First-principles data

TaCoPtAl5 in Pmm2 (on the lattice of TaCoNiAl5) was studied in r2SCAN, where its bulk modulus equals 189 GPa.

AlAuS2 in P42/m, tetragonal was studied in r2SCAN, where its bulk modulus equals 12 GPa.

ClGdO4Sb2 in P4/mmm, tetragonal was studied in r2SCAN, where its bulk modulus equals 84 GPa.

Al4NbRu5 in P4/mmm, tetragonal was studied in HSEsol, where its bulk modulus equals 243 GPa.